DFT results

Formula, Symmetry, Method, Result
Ba2B2O5, P21/c, r2SCAN + SOC, valence spin splitting 0.00 meV; valence spin splitting coefficient α 0.00 eV Å; conduction spin splitting 0.00 meV; conduction spin splitting coefficient α 0.00 eV Å
Pd3PtAl4, R3, DFT-r2SCAN, interband ε2 (3 eV) 16; interband ε2 (5 eV) 6.8
LaCoRh2Ga4, R-3m, DFT-r2SCAN, net moment 0.00 μB per atom
C17H13BF4N2O3, P-1, r2SCAN+rVV10, "electrons per atom (filled shells, C 2p) 2.6; band centre from the valence band top (filled shells, C 2p) -5.13 eV; electrons per atom (filled shells, H 1s) 0.7; band centre from the valence band top (filled shells, H 1s) -5.28 eV; electrons per atom (filled shells, B 2p) 0.8; band centre from the valence band top (filled shells, B 2p) -6.12 eV"
LaCo2Ni3, Pmma, DFT-r2SCAN, magnetisation 0.57 T; spin polarisation at Fermi level -47 %
Sr4CaFe2O6S2, P-4m2, DFT-r2SCAN, electron mass (in the ab plane) 10 m_e
TaPt9Ga2, P4/mmm, DFT-r2SCAN, bulk modulus 245 GPa
GeSCl, Cm, r2SCAN+rVV10, electron density of states mass 1.4 m_e; effective density of conduction states at 300 K 4e+19 per cm³; distance to the next conduction band 1.62 eV; hole mass 1.4 m_e; hole density of states mass 2.4 m_e; effective density of valence states at 300 K 9.1e+19 per cm³
Mg4InGa15, P4/mmm, DFT-r2SCAN, density 5.71 g/cm³
Zr3Pd4Ga4, Immm, DFT-r2SCAN, width of hyperbolic range 0.00 eV; mean interband ε2 from 800 to 2500 nm 42
La5PdSe4, I4/mmm, r2SCAN+rVV10, energy of formation -1.95 eV per atom
YNiRh, Imma, DFT-r2SCAN, shear modulus 51.0 GPa; Young's modulus 137 GPa; Poisson ratio 0.35; density 8.51 g/cm³; hydrostatic bulk modulus 148 GPa; universal anisotropy index 0.35